Simulation summary

Mg2Ga2S5 (P-3m1) by DD-RSH-CAM with spin-orbit coupling => theoretical excess of the least direct gap over the band gap by DD-RSH-CAM 0.00 eV
Hg2GeSe4 (I-4) by DD-RSH-CAM with spin-orbit coupling => theoretical excess of the least direct gap over the band gap by DD-RSH-CAM 0.00 eV
BeCdGe2As4 (I-4) by DD-RSH-CAM with spin-orbit coupling => theoretical excess of the least direct gap over the band gap by DD-RSH-CAM 0.12 eV
rutile SnO2 (P42/mnm) by DD-RSH-CAM with spin-orbit coupling => theoretical excess of the least direct gap over the band gap by DD-RSH-CAM 0.00 eV
lanthanum lutetium oxide (Pnma) by DD-RSH-CAM with spin-orbit coupling => theoretical excess of the least direct gap over the band gap by DD-RSH-CAM 0.00 eV
BeSnP2 (I-42d) by DD-RSH-CAM with spin-orbit coupling => theoretical excess of the least direct gap over the band gap by DD-RSH-CAM 0.06 eV
NaCd2InTe4 (I-42m) by DD-RSH-CAM with spin-orbit coupling => theoretical excess of the least direct gap over the band gap by DD-RSH-CAM 0.00 eV
Sc6MoO12 (R-3) by DD-RSH-CAM with spin-orbit coupling => theoretical excess of the least direct gap over the band gap by DD-RSH-CAM 0.10 eV
strontium indium sulfide (Imma) by DD-RSH-CAM with spin-orbit coupling => theoretical excess of the least direct gap over the band gap by DD-RSH-CAM 0.00 eV
CaLa4Si3O13 (P63) by DD-RSH-CAM with spin-orbit coupling => theoretical excess of the least direct gap over the band gap by DD-RSH-CAM 0.00 eV
Cd4BeTe5 (I-4) by DD-RSH-CAM with spin-orbit coupling => theoretical excess of the least direct gap over the band gap by DD-RSH-CAM 0.00 eV
Cs2AgTaSe4 (Fddd) by DD-RSH-CAM with spin-orbit coupling => theoretical excess of the least direct gap over the band gap by DD-RSH-CAM 0.14 eV
Ca3Ga2S6 (R-3m) by DD-RSH-CAM with spin-orbit coupling => theoretical excess of the least direct gap over the band gap by DD-RSH-CAM 0.00 eV
MgCd2S3 (Cmc21) by DD-RSH-CAM with spin-orbit coupling => theoretical excess of the least direct gap over the band gap by DD-RSH-CAM 0.00 eV
Mg2CdO3 (Immm) by DD-RSH-CAM with spin-orbit coupling => theoretical excess of the least direct gap over the band gap by DD-RSH-CAM 0.84 eV
AgCd2GaS4 (Pmn2_1) by DD-RSH-CAM with spin-orbit coupling => theoretical excess of the least direct gap over the band gap by DD-RSH-CAM 0.00 eV
SrZnAsF (P4/nmm) by DD-RSH-CAM with spin-orbit coupling => theoretical excess of the least direct gap over the band gap by DD-RSH-CAM 0.00 eV
Ga8Te12S3 (C2/c) by DD-RSH-CAM with spin-orbit coupling => theoretical excess of the least direct gap over the band gap by DD-RSH-CAM 0.00 eV
Ba4PdO6 (R-3c) by DD-RSH-CAM with spin-orbit coupling => theoretical excess of the least direct gap over the band gap by DD-RSH-CAM 0.01 eV
Mg3ZnTe4 (I-42m) by DD-RSH-CAM with spin-orbit coupling => theoretical excess of the least direct gap over the band gap by DD-RSH-CAM 0.00 eV
Sr3Ga2O6 (I4/mmm) by DD-RSH-CAM with spin-orbit coupling => theoretical excess of the least direct gap over the band gap by DD-RSH-CAM 0.62 eV
SrZn2Te3 (Cc) by DD-RSH-CAM with spin-orbit coupling => theoretical excess of the least direct gap over the band gap by DD-RSH-CAM 0.05 eV
Rb2CdO2 (Pbcn) by DD-RSH-CAM with spin-orbit coupling => theoretical excess of the least direct gap over the band gap by DD-RSH-CAM 0.02 eV
hexagonal cadmium sulfide by DD-RSH-CAM with spin-orbit coupling => theoretical excess of the least direct gap over the band gap by DD-RSH-CAM 0.00 eV